DFT results

Q: What does r²SCAN+rVV10, averaged at 300 K give for RbAcSiSe4 (space group P21/m)?
A: The average effective mass of holes is 0.67 m_e.

Q: What does r2SCAN meta-GGA give for I₂O₄Sb₃Tl (space group #38)?
A: The theoretical density is 6.56 g/cm3, the energy above the convex hull of competing phases is 107 meV per atom and the cohesive energy per atom is 3.41 eV/atom.

Q: What does r²SCAN with independent particles and HSE06's gap, at 589 nm give for KBr2F (space group Pmc21) (gap: HSE06, wavelength: 589, thickness: 500)?
A: The refractive index at 589 nm (for photon energies below the direct gap) is 1.85 and the birefringence at 589 nm (if below the direct band gap) is 0.476.

Q: What does HSE06 hybrid DFT give for PbSnF4 (space group R-3m)?
A: The calculated bandgap energy is 4.45 eV.
Measurements on PbSnF4 (fluorite, Fm-3m) find a band gap of 3.5 eV (quenched to room temperature).

Task: estimate the r²SCAN+rVV10 with independent particles and HSE06's gap result for AsCsKP₂ (space group #69).
Answer: independent-particle electronic dielectric constant 6.74, variation of the optical absorption onset with polarisation 0.60 eV and optical absorption coefficient α at 589 nm 41.80 per μm

Task: estimate the r2SCAN meta-GGA result for Au₂Ga₂Sn (space group #139).
Answer: mean imaginary relative permittivity ε″ due to interband transitions in the 800–2500 nm range 40.7, average 700–1350 nm optical absorption per particle volume for a small spherical nanoparticle in water 2.6 μm² per μm³ and average 400–700 nm optical absorption per particle volume for a small spherical nanoparticle in water 9.5 μm² per μm³

Q: What does r2SCAN meta-GGA give for Ca₂NbO₆Sc (space group #14)?
A: The static relative permittivity is 36.1.

Task: estimate the HSE06 hybrid DFT result for FO₆P₂Y (space group #122).
Answer: calculated bandgap energy 7.85 eV

Task: estimate the r2SCAN meta-GGA result for Li7SrIn (space group Amm2).
Answer: ΔE_f -0.08 eV/atom

Q: What does DFT (PBE) give for CrNbSi (space group #189)?
A: The total magnetic moment per atom is 0.00 μB per atom.

Task: estimate the the Bethe-Salpeter equation (on r²SCAN's bands) result for F₅S₃Sb (space group #5).
Answer: lowest singlet exciton binding energy from the Bethe–Salpeter equation 0.699 eV, energy separation from S_1 to the first bright excitonic state 0.000 meV, total oscillator strength of the first bright excitonic transition 0.12 per nm³ and E(S_1) − E(T_1) 2.9 meV

Q: What does a learned potential, Reuss's bound at 300 K, on a structure that the potential relaxed and DFT didn't give for LaP₆Rh₆Sr₄ (space group #229)?
A: The MLFF Reuss bound on the bulk modulus at T = 300 K is 112.8 GPa.

Task: estimate the r2SCAN meta-GGA result for TiTaH3 (space group Cmme).
Answer: ΔE_f -0.33 eV/atom

Q: What does r²SCAN+rVV10 give for BaSi₅ (space group #74)?
A: The theoretical density is 3.72 g/cm3, the energy above the convex hull of competing phases is 116 meV per atom, the cohesive energy per atom is 4.50 eV/atom and the DOS at the Fermi level is 0.25 per eV per atom.

Q: What does a calculation of effective masses (r²SCAN on HSE06's structure, without spin-orbit coupling) give for alpha-NaFeO2-type HfN₂Sr?
A: The r²SCAN mean hole effective mass m_h* is 0.53 m_e, the conduction-band density of states effective mass is 0.77 m_e, the lightest principal electron mass is 0.28 m_e, the m*_e along the heaviest axis is 0.30 m_e, the CB to CB+1 separation ΔE at the CBM k-point is 4.82 eV and the DOS effective mass m_d* for holes is 0.93 m_e.

Q: What does r2SCAN meta-GGA give for InPd₃ (space group #221)?
A: The ρ_ph(300 K) along the best-conducting direction (r2SCAN) is 9.88 μΩ·cm, the maximum-to-minimum directional resistivity ratio from the r²SCAN functional is 1, the phonon-limited resistivity at 77 K from the Ziman formula (r2SCAN) is 1.90 μΩ·cm, the temperature coefficient of resistivity (TCR) due to electron-phonon scattering at 300 K, calculated with r2SCAN is 0.35 % per K, the τ_Drude (300 K, r2SCAN) is 16.7 fs and the Drude plasma frequency calculated with r2SCAN is 5.44 eV.